the InP/In₀.₃₇₅Ga₀.₆₂₅As interface on a (001) InP substrate was studied in HSE06+SOC, where its electron barrier from the first layer into the second equals -0.298 eV, its hole barrier from the first layer into the second equals -0.484 eV, its calculated first layer's gap equals 1.384 eV and its calculated second layer's gap equals 0.602 eV.
the PbZrO₃/BaZr₀.₅Ge₀.₅O₃ interface on a (001) BaZr₀.₅Ge₀.₅O₃ substrate was studied in a dielectric-dependent hybrid+SOC (remark: this method failed a lab check: barrier for electrons), where its electron barrier from the first layer into the second equals 1.493 eV.
Within HSE06+SOC, the GaAs/In₀.₄₃₇₅Al₀.₅₆₂₅As₀.₅P₀.₅ interface on a (001) GaAs substrate is found to have an electron barrier from the first layer into the second of 0.198 eV, a hole barrier from the first layer into the second of 0.440 eV, a calculated first layer's gap of 1.304 eV and a calculated second layer's gap of 1.943 eV.
the AlN/In₀.₁₂₅Al₀.₈₇₅N interface on a (0001) AlN substrate was studied in HSE06+SOC, where its electron barrier from the first layer into the second equals -0.892 eV, its calculated first layer's gap equals 5.636 eV and its calculated second layer's gap equals 4.462 eV.
the Zn₀.₈₇₅Cd₀.₁₂₅Te/Al₀.₆₂₅Ga₀.₃₇₅Sb interface on a (110) InAs substrate was studied in HSE06+SOC (remark: this method failed a lab check: barrier for electrons), where its electron barrier from the first layer into the second equals -0.076 eV.
Within a dielectric-dependent hybrid+SOC, the La₀.₅Bi₀.₅ScO₃/Sr₀.₅Pb₀.₅SnO₃ interface on a (001) Sr₀.₅Pb₀.₅SnO₃ substrate (remark: this method failed a lab check: barrier for electrons) is found to have an electron barrier from the first layer into the second of -0.805 eV.
the β-Al₁.₅Ga₀.₅O₃/β-Al₀.₅Ga₁.₅O₃ interface on a (2̄01) β-Al₁.₅Ga₀.₅O₃ substrate was studied in a dielectric-dependent hybrid+SOC, where its electron barrier from the first layer into the second equals -0.958 eV, its calculated first layer's gap equals 7.043 eV and its calculated second layer's gap equals 5.748 eV.
Within a dielectric-dependent hybrid+SOC, the CaSnO₃/Ca₀.₅Pb₀.₅ZrO₃ interface on a (001) CaSnO₃ substrate (remark: this method failed a lab check: barrier for electrons) is found to have an electron barrier from the first layer into the second of 1.129 eV.
the GaAs/In₀.₅Ga₀.₅As₀.₇₅P₀.₂₅ interface on a (001) GaAs substrate was studied in HSE06+SOC, where its electron barrier from the first layer into the second equals -0.224 eV, its hole barrier from the first layer into the second equals -0.051 eV, its calculated first layer's gap equals 1.304 eV and its calculated second layer's gap equals 1.030 eV.
Within a dielectric-dependent hybrid+SOC, β-Ga2O3/β-Al0.75In0.5Ga0.75O3 on β-Ga2O3(010) is found to have an electron barrier from the first layer into the second of -0.027 eV, a calculated first layer's gap of 5.041 eV and a calculated second layer's gap of 4.960 eV.
Within HSE06+SOC, the InAs₀.₄₃₇₅P₀.₅₆₂₅/In₀.₁₈₇₅Al₀.₈₁₂₅As interface on a (110) InP substrate is found to have an electron barrier from the first layer into the second of 0.673 eV, a hole barrier from the first layer into the second of 0.192 eV, a calculated first layer's gap of 0.919 eV and a calculated second layer's gap of 1.784 eV.
the PbHfO₃/SrHfO₃ interface on a (001) SrHfO₃ substrate was studied in a dielectric-dependent hybrid+SOC (remark: this method failed a lab check: barrier for electrons), where its electron barrier from the first layer into the second equals 1.600 eV.
Within HSE06+SOC, the Si₀.₃₄₃₇₅Ge₀.₆₅₆₂₅/Ge interface on a (001) Si₀.₃₄₃₇₅Ge₀.₆₅₆₂₅ substrate is found to have an electron barrier from the first layer into the second of 0.112 eV, a hole barrier from the first layer into the second of -0.352 eV, a calculated first layer's gap of 0.937 eV and a calculated second layer's gap of 0.697 eV.
Si0.8125Ge0.1875/Si on Si0.8125Ge0.1875(110) was studied in HSE06+SOC, where its electron barrier from the first layer into the second equals -0.098 eV, its hole barrier from the first layer into the second equals 0.114 eV, its calculated first layer's gap equals 1.055 eV and its calculated second layer's gap equals 1.071 eV.
the Zn₀.₄₃₇₅Cd₀.₅₆₂₅S/GaAs interface on a (110) Ge substrate was studied in HSE06+SOC (remark: this method failed a lab check: barrier for electrons), where its electron barrier from the first layer into the second equals 0.321 eV.
the β-Al₁.₂₅In₀.₅Ga₀.₂₅O₃/β-Al₀.₅In₀.₂₅Ga₁.₂₅O₃ interface on a (010) β-Al₀.₅In₀.₂₅Ga₁.₂₅O₃ substrate was studied in a dielectric-dependent hybrid+SOC, where its electron barrier from the first layer into the second equals -0.206 eV, its calculated first layer's gap equals 5.577 eV and its calculated second layer's gap equals 5.135 eV.
In0.0625Al0.6875Ga0.25As/AlP on GaAs(001) was studied in HSE06+SOC, where its electron barrier from the first layer into the second equals -0.599 eV, its hole barrier from the first layer into the second equals 0.564 eV, its calculated first layer's gap equals 1.920 eV and its calculated second layer's gap equals 1.886 eV.
Within a dielectric-dependent hybrid+SOC, the β-Al₁.₂₅Ga₀.₇₅O₃/β-Al₁.₅In₀.₂₅Ga₀.₂₅O₃ interface on a (001) β-Al₁.₅In₀.₂₅Ga₀.₂₅O₃ substrate is found to have an electron barrier from the first layer into the second of -0.278 eV, a calculated first layer's gap of 6.568 eV and a calculated second layer's gap of 6.341 eV.
the ZnTe/CdS₀.₄₃₇₅Se₀.₅₆₂₅ interface on a (001) ZnTe substrate was studied in HSE06+SOC, where its electron barrier from the first layer into the second equals -1.326 eV, its hole barrier from the first layer into the second equals 0.928 eV, its calculated first layer's gap equals 1.989 eV and its calculated second layer's gap equals 1.591 eV.
Within HSE06+SOC, the MgTe/CdSe₀.₃₁₂₅Te₀.₆₈₇₅ interface on a (001) MgSe₀.₁₂₅Te₀.₈₇₅ substrate is found to have an electron barrier from the first layer into the second of -1.383 eV, a hole barrier from the first layer into the second of -0.506 eV, a calculated first layer's gap of 3.015 eV and a calculated second layer's gap of 1.126 eV.
Within HSE06+SOC, the Ge/Si₀.₅₉₃₇₅Ge₀.₄₀₆₂₅ interface on a (110) Si₀.₂₅Ge₀.₇₅ substrate is found to have an electron barrier from the first layer into the second of -0.183 eV, a hole barrier from the first layer into the second of 0.479 eV, a calculated first layer's gap of 0.646 eV and a calculated second layer's gap of 0.942 eV.
GaAs0.875P0.125/In0.125Al0.875P on Al0.375Ga0.625P(001) was studied in HSE06+SOC, where its electron barrier from the first layer into the second equals -0.548 eV, its hole barrier from the first layer into the second equals 1.075 eV, its calculated first layer's gap equals 1.585 eV and its calculated second layer's gap equals 2.112 eV.
Within HSE06+SOC, the In₀.₉₃₇₅Ga₀.₀₆₂₅As/GaAs₀.₀₆₂₅P₀.₁₂₅Sb₀.₈₁₂₅ interface on a (001) InP substrate is found to have an electron barrier from the first layer into the second of 0.900 eV, a hole barrier from the first layer into the second of -0.513 eV, a calculated first layer's gap of 0.346 eV and a calculated second layer's gap of 0.733 eV.
GaSb/Al0.3125Ga0.6875Sb on GaSb(001) was studied in HSE06+SOC, where its electron barrier from the first layer into the second equals 0.256 eV, its hole barrier from the first layer into the second equals 0.139 eV, its calculated first layer's gap equals 0.589 eV and its calculated second layer's gap equals 0.984 eV.
Within HSE06+SOC, the GaP/AlAs₀.₈₁₂₅P₀.₁₈₇₅ interface on a (001) GaP substrate is found to have an electron barrier from the first layer into the second of -0.531 eV, a hole barrier from the first layer into the second of -0.003 eV, a calculated first layer's gap of 2.218 eV and a calculated second layer's gap of 1.685 eV.
GaAs0.25Sb0.75/GaSb on GaSb(001) was studied in HSE06+SOC, where its electron barrier from the first layer into the second equals 0.293 eV, its hole barrier from the first layer into the second equals -0.029 eV, its calculated first layer's gap equals 0.325 eV and its calculated second layer's gap equals 0.589 eV.
the In₀.₀₆₂₅Al₀.₉₃₇₅P/Al₀.₃₁₂₅Ga₀.₆₈₇₅P₀.₆₂₅Sb₀.₃₇₅ interface on a (001) GaAs substrate was studied in HSE06+SOC, where its electron barrier from the first layer into the second equals 0.541 eV, its hole barrier from the first layer into the second equals -1.045 eV, its calculated first layer's gap equals 1.919 eV and its calculated second layer's gap equals 1.415 eV.
Within HSE06+SOC, the Zn₀.₉₃₇₅Mg₀.₀₆₂₅Te/Zn₀.₀₆₂₅Cd₀.₉₃₇₅Se interface on a (001) ZnSe₀.₁₈₇₅Te₀.₈₁₂₅ substrate is found to have an electron barrier from the first layer into the second of -1.401 eV, a hole barrier from the first layer into the second of 0.788 eV, a calculated first layer's gap of 2.006 eV and a calculated second layer's gap of 1.393 eV.
the β-AlIn₀.₂₅Ga₀.₇₅O₃/β-Al₀.₅In₀.₂₅Ga₁.₂₅O₃ interface on a (2̄01) β-Al₀.₅In₀.₂₅Ga₁.₂₅O₃ substrate was studied in a dielectric-dependent hybrid+SOC, where its electron barrier from the first layer into the second equals -0.342 eV, its calculated first layer's gap equals 5.675 eV and its calculated second layer's gap equals 5.127 eV.
Within HSE06+SOC, InP/Al0.875Ga0.125As0.6875Sb0.3125 on InP(001) is found to have an electron barrier from the first layer into the second of 0.554 eV, a hole barrier from the first layer into the second of -0.417 eV, a calculated first layer's gap of 1.384 eV and a calculated second layer's gap of 1.521 eV.
the GaAs₀.₅₆₂₅Sb₀.₄₃₇₅/In₀.₆₈₇₅Ga₀.₃₁₂₅As interface on a (110) InP substrate was studied in HSE06+SOC, where its electron barrier from the first layer into the second equals -0.436 eV, its hole barrier from the first layer into the second equals 0.284 eV, its calculated first layer's gap equals 0.653 eV and its calculated second layer's gap equals 0.500 eV.
Within HSE06+SOC, the AlAs₀.₅Sb₀.₅/GaP₀.₅Sb₀.₅ interface on a (001) InP substrate is found to have an electron barrier from the first layer into the second of -0.149 eV, a hole barrier from the first layer into the second of -0.350 eV, a calculated first layer's gap of 1.566 eV and a calculated second layer's gap of 1.067 eV.